Simulation summary

| formula | space group | system | functional | E_vac − E_CBM [eV] |
|---|---|---|---|---|
| triclinic LaCoN3(100) slab | P-1, triclinic | film 12.1 angstroms in thickness | BLYP | 2.0 |
| CaMg2PBi | P3m1 | (11-20) surface, 6.7 Å film | HISS | 3.4 |